When orthorhombic Cr2NiRh6 (#69) is calculated with r²SCAN, the mean spins by Hirshfeld partitioning (Cr) is 2.47 μB. When the cubic PbTe(111)/orthorhombic InS(010) heterojunction is calculated with r2SCAN+rVV10 with HSE06 band edges (remark: this method missed its lab check), the conduction offset (film less substrate) is -0.85 eV.